SrBiNbO5 in P21/c by r2SCAN => enthalpy of formation -2.6 eV atom⁻¹